[PBEsol+D3(BJ)] Ag₂HgGeS₂Se₂ (Fmm2, orthorhombic), point defect Cl_Se, 1/8 substitution (remark: doubtful: it includes the strain energy of another functional's geometry): substitution energy = 0.07 eV
[DFT-PBEsol] Hf₅TiC₆ (P4/mmm, tetragonal), point defect Y_Hf (site 3 of 3), 1/20 substitution: substitution energy = 2.31 eV
[r²SCAN+D3(BJ)-ATM] TiMoC (I41md), W substituting for Mo, 1 in 10: substitution energy = 0.10 eV
[SevenNet-0 (machine-learned potential)] Co₂Al₅ (P6₃/mmc, hexagonal), vanadium dopant on an aluminum site (next to 6 Al and 6 Co), 1/20 substitution: substitution energy = 0.44 eV
[DFT (LDA)] AuAg₂ (I4/mmm, tetragonal), point defect Pt_Ag, 1/18 substitution (remark: doubtful: it includes the strain energy of another functional's geometry): substitution energy = -0.09 eV
[hybrid DFT (HSE06)] Ga6Al2NP7 (R3m), Se substituting for P (site 3 of 7), 1 in 21: substitution energy = 0.51 eV
[WC] Ti₅Pt₃Ni₂Ge₅ (C2, monoclinic), point defect In_Ge (site 1 of 3), 1/10 substitution (remark: doubtful: it includes the strain energy of another functional's geometry): substitution energy = 1.55 eV
[DFT-PBEsol] Y₆Sb₅Se (C2/m, monoclinic), point defect Si_Sb (site 2 of 3), 1/15 substitution: substitution energy = 0.97 eV
[rVV10] Ti2Pt2Se5Te3 (P3m1), Sb substituting for Te (site 2 of 3), 1 in 9: substitution energy = 0.06 eV
[DFT-PBEsol] Bi₂Al₄O₉ (Pbam, orthorhombic), point defect Cr_Al (4-fold site), 1/8 substitution: substitution energy = 4.19 eV
[r²SCAN+D3(BJ)] ordered VCl₁.₅Br₁.₅ (P-62m, hexagonal), point defect Mn_V, 1/6 substitution: substitution energy = 1.01 eV
[SOGGA11] Ba₆Ni₅O₁₅ (R32, rhombohedral), point defect Au_Ni (site 2 of 3), 1/5 substitution (remark: doubtful: it includes the strain energy of another functional's geometry): substitution energy = 2.73 eV